DFT results

GaLa [P212121] | DFT-r2SCAN | plasma frequency: 1.36 eV | rms Fermi velocity: 1.72 ×10⁵ m/s | resistivity times mean free path: 49.6 ×10⁻¹⁶ Ω m² | lowest plasma frequency: 0.99 eV | highest plasma frequency: 1.64 eV | resistivity times mean free path along best axis: 37.8 ×10⁻¹⁶ Ω m²
Au2PdCa8 [C2/m] | DFT-r2SCAN | plasma frequency: 2.96 eV | rms Fermi velocity: 3.48 ×10⁵ m/s | resistivity times mean free path: 21.2 ×10⁻¹⁶ Ω m² | lowest plasma frequency: 2.82 eV | highest plasma frequency: 3.14 eV | resistivity times mean free path along best axis: 19.1 ×10⁻¹⁶ Ω m²
Hf2MnTl3Se6 [C2/m] | r²SCAN+rVV10 | plasma frequency: 2.21 eV | rms Fermi velocity: 4.13 ×10⁵ m/s | resistivity times mean free path: 43.6 ×10⁻¹⁶ Ω m² | lowest plasma frequency: 0.94 eV | highest plasma frequency: 2.64 eV | resistivity times mean free path along best axis: 30.7 ×10⁻¹⁶ Ω m²
RuScAs [P-62m] | DFT-r2SCAN | plasma frequency: 3.87 eV | rms Fermi velocity: 5.41 ×10⁵ m/s | resistivity times mean free path: 18.8 ×10⁻¹⁶ Ω m² | lowest plasma frequency: 1.43 eV | highest plasma frequency: 6.39 eV | resistivity times mean free path along best axis: 7.15 ×10⁻¹⁶ Ω m²